Simulation summary

formula & space group & method & result \\
\hline
Ba2Pd(PO4)2 & C2/m & HSE06 & computed least direct gap 3.60 eV; computed band gap with spin-orbit coupling 3.58 eV \\
V₃Sn & Pm3̄n & r²SCAN & interband ε2 (3 eV) 21; interband ε2 (5 eV) 8.1 \\
Lu2ZnO4 & Fd-3m & r²SCAN & mean Bader charge (Lu) 2.13 e; mean Bader charge (Zn) 1.34 e; mean Bader charge (O) -1.40 e \\
LaRhCuGa2 & P4/nmm & r²SCAN & plasma frequency 4.59 eV; rms Fermi velocity 4.53 ×10⁵ m/s; resistivity times mean free path 11.4 ×10⁻¹⁶ Ω m²; lowest plasma frequency 3.12 eV; highest plasma frequency 5.17 eV; resistivity times mean free path along best axis 8.94 ×10⁻¹⁶ Ω m² \\
CrV₂(PO₄)₃ & C2/c & r²SCAN+U & gap slope with pressure 36.0 meV/GPa; computed gap slope with log volume -5.72 eV; computed least direct gap slope with log volume -5.86 eV; log moment slope with log volume 0.30; hydrostatic bulk modulus 159 GPa \\
NpPu₃S₄ & Pm3̄m & r²SCAN & volume 22.8 Å³ per atom \\
Ba₃AlS₅ & I4/mcm & r²SCAN+rVV10 & volume 26.8 Å³ per atom \\
Br-sodalite Na₄Al₃Si₃O₁₂Br & - & r²SCAN & bulk over shear modulus 1.95; longitudinal sound speed 6.37 km/s; transverse sound speed 3.51 km/s; mean sound speed 3.92 km/s; Debye temperature 468 K; minimum lattice thermal conductivity 1.2 W/(m K) \\
Mg8AgAl2 & Immm & r²SCAN & mean Bader charge (Mg) 1.37 e; mean Bader charge (Ag) -3.84 e; mean Bader charge (Al) -3.55 e \\
Ag₂AuSn₂ & P1̄ & r²SCAN & shear modulus 16.1 GPa; Young's modulus 44.7 GPa; Poisson ratio 0.39; density 9.77 g/cm³; hydrostatic bulk modulus 64.6 GPa; universal anisotropy index 1.2 \\
Sc₄NiPd₃ & P4/mmm & r²SCAN & mean Bader basin volume (Sc) 10.9 Å³; mean Bader basin volume (Ni) 21.4 Å³; mean Bader basin volume (Pd) 24.5 Å³ \\
Ba₂Bi & I4/mmm & r²SCAN+rVV10 & elastic constant (C11) 43.7 GPa; elastic constant (C12) 8.2 GPa; elastic constant (C13) 14.9 GPa; elastic constant (C33) 64.5 GPa; elastic constant (C44) 11.8 GPa; elastic constant (C66) 19.0 GPa \\